First-principles data

amorphous InGaZnO4 (cooled at 3 K/ps), In atom (bonded to 6 O at 2.10 to 2.25 Å), defect-free, quenched sample 3 | LAK on r2SCAN geometries (remark: such values missed their lab check, which had only other elements; a learned potential made the glass) | quadrupole coupling C_Q of ¹¹⁵In -198 MHz
the gas-phase reaction SnH3I → SnH2 + HI | ωB97M-V//PBE0-D3(BJ) (remark: not checked against measurements) | activation enthalpy at 298 K (one step) 186.9 kJ/mol | Gibbs energy of activation at 298 K and 1 bar (one step) 183 kJ/mol | Gibbs energy of activation at 500 K and 1 bar (one step) 181 kJ/mol | Gibbs energy of activation at 700 K and 1 bar (one step) 178 kJ/mol